Computed values

1. Hf3ScPd2Au6 [I4mm]: vdW-DF-cx (remark: doubtful: it includes the strain energy of another functional's geometry) energy of mixing from Sc2PdAu3 and Hf2PdAu3 in the P4mm structure -0.324 meV/atom